1. aqueous Si-Ge scission with F⁻ as the etching species (SiH2(GeH3)-GeH3 cluster for SiGe), 2 extra explicit H2O, [etchant] = 1 M, associative pathway: DLPNO-CCSD(T)/CBS//B3LYP-D4 plus ωB97M-V/SMD solvation (remark: this method missed its lab check; no saddle was found, so a constrained structure stands in for it; a structure keeps a stray imaginary mode) relative Gibbs energy of the third transition state (Si-O bond formation, 25 °C, separated reactants = 0) 56.8 kJ mol⁻¹
2. aqueous cleavage of the Si-O bond of Si(OH)3-OB(OH)3⁻ (a cluster model of borosilicate glass) by HF2⁻ with NH4⁺, associative reaction path, 1 M etchant as a preformed complex, 3 added explicit waters: ωB97M-V/SMD//B3LYP-D4 (remark: this method missed its lab check; in ωB97M-V/SMD it lies below a neighboring minimum, so is no barrier from that side) Gibbs free energy of TS3 (Si-O bond cleavage) relative to the separated reactants at 25 °C 14.3 kJ mol⁻¹
3. aqueous cleavage of the Ge-Ge bond of Ge(OGeH3)3-GeH3 (a cluster model of germanium under its native oxide) by F⁻, 3 extra explicit H2O, [etchant] = 1 M, associative pathway: ωB97M-V/C-PCM//B3LYP-D4 (remark: this method missed its lab check; the vibrations don't confirm a saddle) relative Gibbs energy of the third transition state (Ge-O bond formation, 25 °C, separated reactants = 0) 129.1 kJ mol⁻¹
4. aqueous Ge-O scission with F⁻ as the etching species (Ge(OGeH3)2(OH)-OGeH3 cluster for GeO2), 3 extra explicit H2O, [etchant] = 1 M, associative pathway: ωB97M-V/C-PCM//B3LYP-D4 (remark: this method missed its lab check; in ωB97M-V/SMD it lies below a neighboring minimum, so is no barrier from that side) Gibbs free energy of TS3 (Ge-O bond cleavage) relative to the separated reactants at 25 °C 53.8 kJ mol⁻¹
5. the aqueous cleavage of the Si-Si bond of Si(OH)F-Si on an edge of a ten-atom cage cut from silicon and capped with H, as on a (100) face (a cluster model of silicon) by HF2⁻ with NH4⁺, 3 further explicit waters, etchant at 1 mol/L, its parts already together, associative path: r2SCAN-D4/SMD//B3LYP-D4 (remark: this method missed its lab check; in ωB97M-V/SMD it lies below a neighboring minimum, so is no barrier from that side) Gibbs free energy of TS3 (2 H transfers) relative to the separated reactants at 25 °C 19.0 kJ mol⁻¹
6. the aqueous cleavage of the Si-N bond of Si(NH2)F2-NHSiH3 (a cluster model of silicon nitride) by HF with HCl, 3 further explicit waters, etchant at 1 mol/L, its parts already together, associative path: ωB97M-V/C-PCM//B3LYP-D4 (remark: this method missed its lab check; in ωB97M-V/SMD it lies below a neighboring minimum, so is no barrier from that side) relative Gibbs energy of the third transition state (Si-O bond formation, 25 °C, separated reactants = 0) -56.4 kJ mol⁻¹
7. Si–N bond cleavage in the silicon nitride cluster model Si(NHSiH3)(NH2)2-NH2 by two HF molecules in aqueous solution, associative reaction path, 1 M etchant as a preformed complex, 3 added explicit waters: PBE0-D3(BJ)/SMD//B3LYP-D4 (remark: this method missed its lab check) G_rel of TS3 (Si–O formation + H transfer, 25 °C, zero at isolated reactants) -31.8 kJ mol⁻¹, free energy of the adduct INT4 relative to the isolated reactants at 25 °C -61.2 kJ mol⁻¹, Gibbs free energy at 25 °C of adduct intermediate Int5 referenced to the infinitely separated reactants -52.6 kJ mol⁻¹, Gibbs free energy change at 25 °C from the separated reactants to transition state 4 (H-transfer step) -49.5 kJ mol⁻¹, free energy of the sixth intermediate, an adduct, with respect to the isolated reactants at 25 °C -111.4 kJ mol⁻¹, ΔG(TS5, Si-N breaking) at 25 °C relative to separated reactants -75.0 kJ mol⁻¹
8. Si-O bond breaking by HF in the water-solvated Si(CH3)(OH)2-OSiH3 cluster model of a low-permittivity organosilicate, 2 extra explicit H2O, [etchant] = 1 M, associative pathway: DLPNO-CCSD(T)/CBS//B3LYP-D4 plus ωB97M-V/SMD solvation (remark: this method missed its lab check; in ωB97M-V/SMD it lies below a neighboring minimum, so is no barrier from that side) Gibbs free energy of TS3 (Si-O bond cleavage) relative to the separated reactants at 25 °C 49.8 kJ mol⁻¹
9. HF2⁻-mediated scission of the Si–Sb bond in SiF3–SbH2 in water (Si:Sb cluster model), 3 extra explicit H2O, [etchant] = 1 M, associative pathway: ωB97M-V/C-PCM//B3LYP-D4 (remark: this method missed its lab check; the vibrations don't confirm a saddle) Gibbs free energy of TS3 (Si-Sb bond cleavage) relative to the separated reactants at 25 °C -1.8 kJ mol⁻¹
10. the aqueous cleavage of the Si-Si bond of SiF3-Si(SiH3)(GeH3)2 (a cluster model of SiGe) by HF2⁻, 3 further explicit waters, etchant at 1 mol/L, associative path: LC-ωPBE-D3(BJ)/SMD//B3LYP-D4 (remark: this method missed its lab check; the vibrations don't confirm a saddle) Gibbs energy of the third transition state relative to the separated reactants, Si-Si breaks, 25 °C 46.1 kJ mol⁻¹
11. aqueous cleavage of the Si-N bond of Si(OSi(OH)3)(OH)2-NHSiH3 (a cluster model of nitride with silica on it) by OH⁻ with N(CH3)4⁺, associative reaction path, 1 M etchant as a preformed complex, 3 added explicit waters: LC-ωPBE-D3(BJ)/SMD//B3LYP-D4 (remark: this method missed its lab check; in ωB97M-V/SMD it lies below a neighboring minimum, so is no barrier from that side) Gibbs free energy of TS3 (Si-N bond cleavage) relative to the separated reactants at 25 °C 0.4 kJ mol⁻¹
12. Si–Si scission by NH2O⁻(aq) at SiF2-Si in a Si(100) cluster model (edge site, H-terminated Si10 cage), 3 extra explicit H2O, [etchant] = 1 M, associative pathway: ωB97M-V/SMD//B3LYP-D4 (remark: this method missed its lab check; in ωB97M-V/SMD it lies below a neighboring minimum, so is no barrier from that side) Gibbs energy ΔG of transition state 3 (hydrogen transfer step) with respect to infinitely separated reactants at 25 °C -32.6 kJ mol⁻¹
13. aqueous-phase hydrolysis of the Si-Ge linkage by water in the Si(GeH3)(OH)2-GeH3 cluster representing SiGe, associative reaction in pure water with 4 more waters included explicitly: ωB97M-V/C-PCM//B3LYP-D4 (remark: this method missed its lab check; in ωB97M-V/SMD it lies below a neighboring minimum, so is no barrier from that side) Gibbs energy ΔG of transition state 3 (hydrogen transfer step) with respect to infinitely separated reactants at 25 °C 47.4 kJ mol⁻¹
14. the aqueous cleavage of the Si-O bond of Si(OH)3-OHf(OH)3 (a cluster model of a silicate of Hf) by H3PO4, 3 further explicit waters, etchant at 1 mol/L, associative path: ωB97M-V/C-PCM//B3LYP-D4 (remark: this method missed its lab check; in ωB97M-V/SMD it lies below a neighboring minimum, so is no barrier from that side; includes the metal's uptake of water; the metal may hold too few waters; forms with a further bridge, which can be much lower, were left out) Gibbs energy ΔG of transition state 3 (hydrogen transfer step) with respect to infinitely separated reactants at 25 °C -25.8 kJ mol⁻¹
15. the aqueous cleavage of the Si-O bond of SiF3-OH by H3PO4, 3 further explicit waters, etchant at 1 mol/L, associative path: ωB97M-V/SMD//B3LYP-D4 (remark: this method missed its lab check; no saddle was found, so a constrained structure stands in for it) Gibbs free energy of TS3 (Si-O bond cleavage) relative to the separated reactants at 25 °C 42.0 kJ mol⁻¹
16. cleavage of the Si–Ge bond by HF in water for the Si(GeH3)(OH)2-GeH3 cluster model of SiGe, 4 extra explicit H2O, [etchant] = 1 M, associative pathway: ωB97M-V/C-PCM//B3LYP-D4 (remark: this method missed its lab check; in ωB97M-V/SMD it lies below a neighboring minimum, so is no barrier from that side) Gibbs energy ΔG of transition state 3 (hydrogen transfer step) with respect to infinitely separated reactants at 25 °C 41.9 kJ mol⁻¹
17. the aqueous cleavage of the Ge-O bond of Ge(OH)-OGeOH (a cluster model of GeO) by acid hydrolysis with H3O⁺, 3 further explicit waters, etchant at 1 mol/L, associative path: ωB97M-V/SMD//B3LYP-D4 (remark: this method missed its lab check; in ωB97M-V/SMD it lies below a neighboring minimum, so is no barrier from that side) relative Gibbs energy of the third transition state (Ge-O bond formation, 25 °C, separated reactants = 0) 12.1 kJ mol⁻¹, ΔG(TS4) vs. separated reactants (Ge–O cleavage, 25 °C) 11.1 kJ mol⁻¹
18. the aqueous cleavage of the Ge-O bond of Ge(GeH3)3-OH (a cluster model of germanium) by HF2⁻, 3 further explicit waters, etchant at 1 mol/L, associative path: ωB97M-V/C-PCM//B3LYP-D4 (remark: this method missed its lab check; no saddle was found, so a constrained structure stands in for it) Gibbs free energy of TS3 (Ge-O bond cleavage) relative to the separated reactants at 25 °C 25.9 kJ mol⁻¹
19. reaction of aqueous OH⁻ with Si(OSiH3)3-H (a cluster model of the native oxide on silicon) that breaks the Si-H bond, 3 extra explicit H2O, [etchant] = 1 M, associative pathway: ωB97M-V/C-PCM//B3LYP-D4 (remark: this method missed its lab check; in ωB97M-V/SMD it lies below a neighboring minimum, so is no barrier from that side) Gibbs energy ΔG of transition state 3 (hydrogen transfer step) with respect to infinitely separated reactants at 25 °C 12.8 kJ mol⁻¹
20. the aqueous cleavage of the Si-O bond of SiF3-OSi(OH)3 (a cluster model of SiO2) by water, 1 further explicit water, in pure water, associative path: DLPNO-CCSD(T)/CBS//B3LYP-D4 plus ωB97M-V/SMD solvation (remark: this method missed its lab check; the vibrations don't confirm a saddle) Gibbs energy ΔG of transition state 3 (hydrogen transfer step) with respect to infinitely separated reactants at 25 °C 62.9 kJ mol⁻¹
21. Si–Si bond breaking by HF attack on SiF3-Si(OH)3 in water (cluster model for Si), 3 extra explicit H2O, [etchant] = 1 M, associative pathway: r2SCAN-D4/SMD//B3LYP-D4 (remark: this method missed its lab check; in ωB97M-V/SMD it lies below a neighboring minimum, so is no barrier from that side) Gibbs energy ΔG of transition state 3 (hydrogen transfer step) with respect to infinitely separated reactants at 25 °C 58.8 kJ mol⁻¹
22. the aqueous cleavage of the Si-O bond of Si(OH)2F-OSi(OH)3 (a cluster model of SiO2) by water, 1 further explicit water, in pure water, associative path: PBE0-D3(BJ)/SMD//B3LYP-D4 (remark: this method missed its lab check; in ωB97M-V/SMD it lies below a neighboring minimum, so is no barrier from that side) Gibbs free energy of TS3 (Si-O bond cleavage) relative to the separated reactants at 25 °C 54.2 kJ mol⁻¹
23. aqueous-phase acidic hydrolysis of the silicon–nitrogen bond by H3O⁺ in silicon nitride modeled as the Si(NH2)2(OH)-NHSiH3 cluster, 2 extra explicit H2O, [etchant] = 1 M, associative pathway: ωB97M-V/SMD//B3LYP-D4 (remark: this method missed its lab check; in ωB97M-V/SMD it lies below a neighboring minimum, so is no barrier from that side) relative Gibbs energy of the third transition state (Si-O bond formation, 25 °C, separated reactants = 0) -45.1 kJ mol⁻¹
24. aqueous cleavage of the Si-P bond of SiH2(OH)-PH2 (a cluster model of phosphorus-doped silicon) by HF with H3O⁺, associative reaction path, 1 M etchant as a preformed complex, 3 added explicit waters: DLPNO-CCSD(T)/CBS//B3LYP-D4 plus ωB97M-V/SMD solvation (remark: this method missed its lab check; no saddle was found, so a constrained structure stands in for it; in ωB97M-V/SMD it lies below a neighboring minimum, so is no barrier from that side) relative Gibbs energy of the third transition state (Si-O bond formation, 25 °C, separated reactants = 0) -4.8 kJ mol⁻¹